formula	space group	case	method	remark	result	experiment
Cu8Ga	I4/mmm	-	r²SCAN	-	volume 11.8 Å³/atom	-
Cs2Rb2Br3I	Cmmm	-	GGA-PBEsol	-	transverse speed of sound in a polycrystal 1.257 km/s; elastic Debye temperature 116.9 K	-
Ni₂BaGe₂	Fmmm	-	PET-OMat-S (machine-learned potential)	-	volume 20.6 Å³/atom	-
Pb2Sn2SeTe3	R3m	+1% biaxial strain in the (0001) plane	HSE	doubtful: the cells may differ in a second way, such as a distortion that only some of them made, so their differences needn't come from the stated change; without LO-TO splitting	highest zone-center phonon frequency 138 cm-1	-
In₂MgSe₄	I4̄2m	under biaxial strain of +1.6% in the (110) plane	PET-MAD-S 1.6 (machine-learned potential)	-	energy relative to the unstrained cell 3.119 meV/atom; mean in-plane stress, positive in tension 1.067 GPa	-
hexagonal CdSe	-	[112̄0] axis strained uniaxially by -1.5%	r²SCAN	-	computed band gap 1.06 eV	unstrained CdSe (hexagonal, P63mc): band gap 1.7 eV
Al₂GaP₂Sb	I4̄m2	under biaxial strain of +1% in the (001) plane	HSE	-	computed smallest direct gap 1.773 eV	-
SnFeRuZr	F4̄3m	ε = +2.4% along [110], all other strain components zero	DFT-LDA	-	density of states within about 0.2 eV of the Fermi level 0.183 states/eV per atom; mean Fermi velocity 2.117 10⁵ m/s; energy relative to the unstrained cell 9.009 meV/atom; uniaxial stress, positive in tension 7.756 GPa	-
Ca₂NaKBr₆	R3	-	GGA-PBEsol	-	elastic Debye temperature 167.5 K	-
Pb₃SnF₄Br₄	Cm	[010] axis strained uniaxially by +1.6%	HSE	-	computed band gap 3.32 eV	-
BaSr₄S₅	I4/mmm	-	r2SCAN+SOC	doubtful: it includes the strain energy of another functional's geometry	formation energy -2.46 eV/atom	-
Sn₄SiGe₅	R3m	at 2 gigapascals	GGA-PBEsol	-	volume 26.2 Å³/atom	-
Cu2HgSiSTeSe2	Cm	-	HSE	-	formation energy -0.39 eV/atom	-
Hf4AgGa	I422	-	PET-MAD-S 1.6 (machine-learned potential)	-	volume 20.3 Å³/atom	-
Nb₂TiB₄	Immm	-	PET-OMAD-S (machine-learned potential)	-	formation energy -0.95 eV/atom	-
RuMn₄Ta	F4̄3m	-	MS0	-	density of states within about 0.2 eV of the Fermi level 0.770 states/eV per atom	-
Ti₆O	P3̄1m	[0001] axis strained uniaxially by +2.4%	GGA-PBEsol	-	lowest optical phonon at the zone centre (negative if imaginary) 139.3 cm⁻¹	-
SnGe₂O₆	Ima2	-	r²SCAN	-	lowest optical phonon at the zone centre (negative if imaginary) -90.27 cm⁻¹	-
AlGa₃Sb₂PN	Pm	-	MACE-MPA-0 (machine-learned potential)	doubtful: it relaxed to a cell whose proportions differ from the given one's by over 8%	transverse speed of sound in a polycrystal 2.147 km/s; elastic Debye temperature 258.9 K	-
TiRuAl2	F-43m	+1.2% biaxial strain in the (001) plane	PET-MAD-S 1.6 (machine-learned potential)	-	volume 14.5 Å³/atom	-
Cu₂SrO₂	I4₁/amd	[001] axis strained uniaxially by +1%	GGA-PBEsol	-	energy relative to the unstrained cell 0.621 meV/atom; uniaxial stress, positive in tension 1.382 GPa	-
Sn₂HfS₄Se₂	Cm	under biaxial strain of -2.4% in the (001) plane	rVV10	-	lowest optical phonon at the zone centre (negative if imaginary) 39.65 cm⁻¹	-
Hf₂Si₂SeS	P4mm	-	PET-OMAD-S (machine-learned potential)	without LO-TO splitting	highest zone-center phonon frequency 355 cm-1	-
HgZnBe₂S₄	P4̄2m	-	PET-OMat-S (machine-learned potential)	-	bulk modulus 74 GPa	-
Ag₃NbMg₂	P4/mmm	-	r2SCAN+SOC	-	density of states within about 0.2 eV of the Fermi level 0.466 states/eV per atom	-
ZnLiSBr	P3m1	-	PET-OMat-S (machine-learned potential)	-	bulk modulus 40 GPa	-
Fe₂BaPAs	I4mm	[100] axis strained uniaxially by -0.75%	GGA-PBEsol	-	lowest optical phonon at the zone centre (negative if imaginary) 101.0 cm⁻¹	-
GaAgSe₂	P4̄m2	-	AFQMC	-	cohesive energy 3.260 eV/atom	GaAgSe2 (I-42d): cohesive energy 3.651 eV per atom (mass spectrometry)
PbCs₂Cl₂Br₂	I4/mmm	-	r²SCAN	-	volume 41.5 Å³/atom	-
FeCeGe₃	I4mm	[001] axis strained uniaxially by +2%	rSCAN	doubtful: the average over energy may be far from the value at the Fermi level itself, and can even change the other way	density of states within about 0.2 eV of the Fermi level 0.931 states/eV per atom	-
fluorite-type Sn₂Pt	Fm3̄m	under biaxial strain of -1.2% in the (110) plane	r²SCAN	-	density of states within about 0.2 eV of the Fermi level 0.313 states/eV per atom; mean Fermi velocity 9.198 10⁵ m/s; energy relative to the unstrained cell 2.454 meV/atom; mean in-plane stress, positive in tension -1.350 GPa	-
VWZrN₂	Cc	-	HSE	-	computed band gap 0.00 eV	-